polar Pca2₁ HfO2 with cation-site fractions of 6.25% Al and 6.25% Ta, stress-free, one quasi-random Hf28Al2Ta2O64 cell | r²SCAN | mean static dielectric constant at fixed strain: 22.9 | static dielectric constant along the long a axis at fixed strain: 19.1 | ε22(0), electronic plus ionic, at fixed strain: 25.2 | static dielectric constant along the polar c axis at fixed strain: 24.4